{"compound": "clean monoclinic HfO₂(1̄11) surface", "system": "surface Hf atom (bonded to 6 O and H; 1.4 Å below the adsorbate-free surface's top heavy atom) beside intact adsorbed SiHMe3, adsorbed at a surface density of 0.76 × 10¹⁴ per cm²", "method": "HSE06 ΔSCF on r2SCAN+rVV10 geometries", "remark": "its lab check passed, but had no case like this; less sure for a transition metal in a compound", "Hf 4f7/2 BE shift from the substrate signal [eV]": 0.07}